First-principles data

| Crystal | System | Functional | Remark | BE(Zr 3d5/2) relative to E_vac of the surface prior to adsorption (single-line experimental calibration) [eV] |
|---|---|---|---|---|
| clean (1̄11)-oriented monoclinic ZrO₂ surface | surface Zr atom (bonded to 6 O, and to 2 Br of the adsorbate; 1.3 Å below the adsorbate-free surface's top heavy atom) beside reacted Br2 (split into Br (on Zr) and Br (on O and Zr)), coverage 0.75 per nm² | PBEsol ΔSCF on r²SCAN+rVV10 geometries | its lab check passed, but had no case like this; its calibration, in a metal, may not carry over; other products may be lower; less sure for a transition metal in a compound | 186.43 |